According to HSE06 on r2SCAN geometries, an O atom (bonded to 1 In, 1 Ga and 1 Zn; 3.27 Å from the defect) at interstitial H (charge -1; as a hydroxyl; nearest metals Zn at 2.5 Å, In at 2.7 Å, In at 2.7 Å, Ga at 2.9 Å and Ga at 3.6 Å) in amorphous InGaZnO4 of low density (4.75 g/cm³) (remark: such values missed their lab check; a learned potential made the glass; it may ionize in a larger cell; metals trap two of the electrons, and in HSE06 such forms are almost never as stable as charge +1) has a ¹⁷O quadrupolar coupling constant C_Q of -4.07 MHz.